First-principles data

r2SCAN run on Nb4AlSnC2 in P-6m2, #187, B-on-C substitution (B_C), site fraction 1/8 finished: lattice parameter a = 3.181 Å, c-axis lattice parameter = 13.93 Å, ⟨dNN⟩ (dopant site, 6-fold coordination) = 2.223 Å, change in average atomic volume = 0.324 %
r2SCAN run on Ti2Co in I4/mmm, #139 (remark: doubtful: it includes the strain energy of another functional's geometry) finished: E_f = -0.26 eV per atom
vdW-DF-C09 run on RhCo3Ni2 in P3m1, #156, (11-20) facet, slab thickness = 5.1 Å finished: work function φ = 4.37 eV
SCAN+rVV10 run on Au2GeSb in R-3m, #166, (11-20) facet, slab thickness = 7.9 Å (remark: doubtful: it includes the strain energy of another functional's geometry) finished: surface energy γ = 0.90 J m-2
r2SCAN run on MgScTi4Ni6 in I4/mmm, #139 finished: mean atomic volume = 14.0 Å3/atom
optB88-vdW run on ZrTiAg, (101)-oriented film, thickness ~10 Å, Au replacing the outermost Ag atoms finished: net spin moment = 0.11 μB per atom
rev-vdW-DF2 run on ordered LaRh2Ge1.5Si0.5 in P-4m2, #115 finished: density of states within about 0.4 eV of the Fermi energy = 0.618 states/eV per atom
HSE06+D3 run on MoSSe in Pnnm, #58, 2D form, thickness of 2 layers finished: E_vac − E_CBM = 3.83 eV
r2SCAN run on Fe2NiAs in I4/mmm, (100) surface, 5.2 Å film finished: work function φ = 4.40 eV
PBEsol run on ZrRhAs in P-62m, #189 finished: mean atomic volume = 16.2 Å3/atom
PBEsol+D3(BJ) run on LiSrBi in P4/nmm, #129, (100) facet, slab thickness = 9.6 Å finished: E_vac − E_CBM = 2.97 eV
GW (G0W0 from PBEsol) run on Ge2SbAsF10 in P1, #1 finished: calculated VBM–CBM gap = 6.66 eV